With HSEsol, we obtain for the ordered W0.5Mo0.5Ru3 (10-11) surface in #164 (8.3 Å slab) a calculated energy band gap of 0.0 eV. Calculations on Rh2Co5RuNi4 in #8 with r²SCAN+rVV10 yield a calculated energy band gap of 0.0 eV.